DFT results

* monoclinic hafnia (space group P2_1/c), Zr_Hf-Ba_Hf pair, charge -1, spin 1/2, about C1 symmetry, nucleus: Ba with 8 O at 2.38 to 3.28 Å, part of the defect, 4.43 Å from the atom with the most spin: PBEsol on HSE06 geometries (remark: this charge is never the stable one; the isotropic part lacks core polarization) isotropic ¹³⁷Ba hyperfine coupling a 80.4 MHz, anisotropic ¹³⁷Ba hyperfine parameter b (A∥ = a + 2b) 34.0 MHz